DFT results

r2SCAN+rVV10 run on clean TiN (100) facet, reaction AlHMe2 → C2H6Al* + H* (by C-H scission, on the surface's metal atoms; AlHMe2 = hydridodimethylaluminium) at a full inhibitor layer of butanethiol (bound by BuSH → C4H9S* + ½ H2; 5.6 per nm²), 1.78 nm² cell (remark: not checked against measurements; an unconfirmed saddle; its electronic state is in doubt; other bonds change too; the inhibitors move aside, over an unknown barrier; the reference layer relaxed to a lower form) finished: activation barrier from the adsorbed state = 2.04 eV
transition-state theory on rev-vdW-DF2//r2SCAN+rVV10 run on amorphous HfO2 surface bearing 6.7 OH groups per nm², reaction O-H* + LaCp3 → O-La(C5H5)2* + CpH (LaCp3 = tris(cyclopentadienyl)lanthanum) at a full inhibitor layer of (dimethylamino)trimethylsilane (bound by SiMe3(NMe2) + H* → SiC3H9* + C2H7N; 2.5 per nm²), less one molecule per cell,, 1.19 nm² cell, gas at 10 Pa (remark: not checked against measurements; one patch of a glass that a learned potential made; with estimated vibrations) finished: log10 of net reaction events per site per second at 150 °C, disregarding competing reactions = -2.5, log10 of net reaction events per site per second at 250 °C, disregarding competing reactions = -2.5, log10 of net reaction events per site per second at 350 °C, disregarding competing reactions = -2.5
transition-state theory on rev-vdW-DF2//r2SCAN+rVV10 run on amorphous SiO2 surface bearing 4.1 OH groups per nm², reaction O-H* + AlH3(NMe3) → O-AlH2(NMe3)* + H2 (AlH3(NMe3) = trihydrido(trimethylamine)aluminium), 1.45 nm² cell, gas at 10 Pa (remark: not checked against measurements; one patch of a glass that a learned potential made; the slab has a lower form) finished: log10 of the first-order rate constant for desorption of the gaseous product in s⁻¹ at 250 °C = 12.7
r2SCAN+rVV10 run on bare Ru(0001), HfCl4 adsorbed on a full inhibitor layer of imidazole (bound by imidazole → C3H3N2* + ½ H2; 4.4 per nm²), less one molecule per cell,, 1.57 nm² cell (remark: not checked against measurements) finished: molecular ΔE_ads (negative for binding) = -2.71 eV
optB88-vdW//r2SCAN+rVV10 run on bare W(110) slab, reaction Hf(MeCp)2Me2 → Hf(MeCp)Me2* + MeCp* (Hf(MeCp)2Me2 = dimethylbis(methylcyclopentadienyl)hafnium) at a full inhibitor layer of acetic acid (bound by AcOH → C2H3O2* + ½ H2; 7.4 per nm²), 1.48 nm² cell (remark: not checked against measurements; a surface atom is drawn up, over an unknown barrier; from a constrained structure, not a true saddle; its electronic state is in doubt; the inhibitors move aside, over an unknown barrier) finished: activation barrier from the adsorbed state = 9.49 eV